- TlSe-type InGaTe₂, Fe substitutional on Ga (FeGa), 1 of 8 replaced: DFT (LDA) (remark: doubtful: the moment doesn't fit the electron count, so bands are partly filled on this k-mesh) M_tot per cell 4.673 μB, maximum atom-resolved spin moment 3.141 μB